Computed values

Task: estimate the DD-RSH-CAM result for Pd on Si's site in HfSiO4 (I41/amd) (remark: less sure for a partly filled d or f shell).
Answer: transition level above valence band (+1/0) 1.87 eV, transition level below conduction band (+1/0) 7.02 eV, transition level above valence band (0/-1) 2.99 eV, transition level below conduction band (0/-1) 5.90 eV, transition level above valence band (-1/-2) 4.54 eV and transition level below conduction band (-1/-2) 4.36 eV

Q: What does r2SCAN+rVV10 give for the reaction O(g) → O(surface) on Ge(111)–Cl (one Cl per surface Ge) after uptake of 1.6 O per nm² (1.25 nm² surface cell) (remark: this method missed its lab check on metals; a rebuilt layer, which a real surface needn't reach)?
A: The mean reaction energy (from zero up to this coverage) is -4.72 eV.